Simulation summary

ωB97M-V/C-PCM//B3LYP-D4 gives the aqueous oxidation of the Si-Ge bond of Si(OH)2F-GeH3 (a cluster model of SiGe) by HO2⁻ (3 further explicit waters, etchant at 1 mol/L, multistep oxidation) (remark: this method missed its lab check; the vibrations don't confirm a saddle; ωB97M-V's barriers for Ge and SiGe are far above those from measured etch rates) a Gibbs free energy barrier at 25 °C (largest rise from the reactants or any preceding minimum) of 34.1 kJ/mol and a log10(k_Eyring/s⁻¹) per bond at 25 °C with 1 mol/L etchant of 6.8.
ωB97M-V/C-PCM//B3LYP-D4 gives the aqueous cleavage of the Hf-O bond of Hf(OH)3-OTi(OH)3 (a cluster model of doped or mixed HfO2) by F⁻ (with 3 more explicit water molecules and 1 mol dm⁻³ etchant, entering group attaches to the metal first, not the most favourable route found) (remark: this method missed its lab check; the metal has fewer neighbors than in many solids, so may react far more easily than its film; the metal may hold too few waters; ωB97M-V's barriers on metals are below measured ones; forms with a further bridge, which can be much lower, were left out) a Gibbs free energy barrier at 25 °C (largest rise from the reactants or any preceding minimum) of 74.1 kJ/mol.
LC-ωPBE-D3(BJ)/SMD//B3LYP-D4 gives F⁻-mediated splitting of Si(OH)F2-GeH3 (SiGe model cluster) at its Si–Ge bond under aqueous conditions (microsolvated by 3 extra waters, 1 mol/L etchant, associative route) (remark: this method missed its lab check; ωB97M-V's barriers for Ge and SiGe are far above those from measured etch rates) a Gibbs free energy barrier at 25 °C (largest rise from the reactants or any preceding minimum) of 75.2 kJ/mol and a log10(k_Eyring/s⁻¹) per bond at 25 °C with 1 mol/L etchant of -0.4.
ωB97M-V/C-PCM//B3LYP-D4 gives scission of the silicon–oxygen bond of Si(OH)3-OC(O)CH3, a cluster model of deposited SiO2, by HF2⁻ in water (microsolvated by 3 extra waters, 1 mol/L etchant, associative route) (remark: this method missed its lab check) a Gibbs free energy barrier at 25 °C (largest rise from the reactants or any preceding minimum) of 28.0 kJ/mol and a log10(k_Eyring/s⁻¹) per bond at 25 °C with 1 mol/L etchant of 7.9.
PBE0-D3(BJ)/SMD//B3LYP-D4 predicts that In-O bond breaking by H2O in the water-solvated InCl2(H2O)-OIn(OH)2(H2O) cluster model of In2O3 (extra explicit H2O: 3, medium: pure water, reaction: hydrolysis) (remark: this method missed its lab check; the metal has fewer neighbors than in many solids, so may react far more easily than its film; the metal may hold too few waters; ωB97M-V's barriers on metals are below measured ones; forms with a further bridge, which can be much lower, were left out) has a Gibbs free energy barrier at 25 °C (largest rise from the reactants or any preceding minimum) of 39.6 kJ/mol and a log10(k_Eyring/s⁻¹) per bond at 25 °C in pure water of 5.8.
LC-ωPBE-D3(BJ)/SMD//B3LYP-D4 gives Ge–Si scission in SiGe by F⁻(aq) with NH4⁺(aq) (cluster model: GeH(SiH3)(OH)-SiH3) (3 extra explicit H2O, [preassociated etchant] = 1 M, direct route, no adduct) (remark: this method missed its lab check; rough, as its top isn't a saddle; ωB97M-V's barriers for Ge and SiGe are far above those from measured etch rates) a Gibbs free energy barrier at 25 °C (largest rise from the reactants or any preceding minimum) of 151.1 kJ/mol and a log10 k (Eyring, per bond, k in s⁻¹, 25 °C, 1 M preassociated etchant) of -13.7.
ωB97M-V/SMD//B3LYP-D4 gives HF2⁻-mediated Zr–O bond breaking with NH4⁺ participation in the ZrO2 model compound Zr(OH)3-OZr(OH)3 in water (pathway with the new ligand coordinating to the metal first, 3 additional explicit waters, preformed etchant complex at 1 mol/L) (remark: this method missed its lab check; the metal has fewer neighbors than in many solids, so may react far more easily than its film; the metal may hold too few waters; ωB97M-V's barriers on metals are below measured ones; forms with a further bridge, which can be much lower, were left out) a Gibbs free energy barrier at 25 °C (largest rise from the reactants or any preceding minimum) of 47.7 kJ/mol and a log10 k (Eyring, per bond, k in s⁻¹, 25 °C, 1 M preassociated etchant) of 4.4.
ωB97M-V/C-PCM//B3LYP-D4 gives the aqueous oxidation of the Si-H bond of Si(SiH3)(OH)2-H (a cluster model of silicon) by H2O2 with NH3 (3 more explicit waters, c(etchant) = 1 mol/L, etchant preassembled, oxidation in multiple steps) (remark: this method missed its lab check) a Gibbs free energy barrier at 25 °C (largest rise from the reactants or any preceding minimum) of 79.7 kJ/mol and a log10 k (Eyring, per bond, k in s⁻¹, 25 °C, 1 M preassociated etchant) of -1.2.
r²SCAN-D4/SMD//B3LYP-D4 gives the aqueous cleavage of the Si-H bond of Si(CH3)3-H (a cluster model of hydrogen-rich SiC or SiCO) by water (in neat water with 3 additional explicit waters, direct route without adduct formation) (remark: this method missed its lab check) a Gibbs free energy barrier at 25 °C (largest rise from the reactants or any preceding minimum) of 153.8 kJ/mol and a log10(k_Eyring/s⁻¹) per bond at 25 °C in pure water of -14.1.
ωB97M-V/C-PCM//B3LYP-D4 gives splitting of Si(OH)3–CH3 (a cluster mimicking low-k organosilica) at the Si–C bond by F⁻ in water (no further explicit solvent waters, etchant at 1 M, associative pathway) (remark: this method missed its lab check; B3LYP-D4 and ωB97M-V disagree, so the saddle may be misplaced; with so few waters the barrier may be far off) a Gibbs free energy barrier at 25 °C (largest rise from the reactants or any preceding minimum) of 112.9 kJ/mol and a log10(k_Eyring/s⁻¹) per bond at 25 °C with 1 mol/L etchant of -7.0.
ωB97M-V/C-PCM//B3LYP-D4 predicts that Si-N bond scission by aqueous HF in SiF3-NHSiH3 (a model cluster for Si3N4) (microsolvated by 4 extra waters, 1 mol/L etchant, associative route) (remark: this method missed its lab check; ωB97M-V's Si-N barriers are far below those from measured etch rates) has a Gibbs free energy barrier at 25 °C (largest rise from the reactants or any preceding minimum) of 52.2 kJ/mol and a log10(k_Eyring/s⁻¹) per bond at 25 °C with 1 mol/L etchant of 3.7.
LC-ωPBE-D3(BJ)/SMD//B3LYP-D4 predicts that H2PO4⁻-promoted hydrolytic scission of the Si–N bond of the Si3N4 model cluster Si(NH2)3-N(SiH3)2 in water (microsolvated by 3 extra waters, 1 mol/L etchant, associative route) (remark: this method missed its lab check; another of the molecules may react from a side branch more easily; a lower path may exist; ωB97M-V's Si-N barriers are far below those from measured etch rates) has a Gibbs free energy barrier at 25 °C (largest rise from the reactants or any preceding minimum) of 45.2 kJ/mol and a log10(k_Eyring/s⁻¹) per bond at 25 °C with 1 mol/L etchant of 4.9.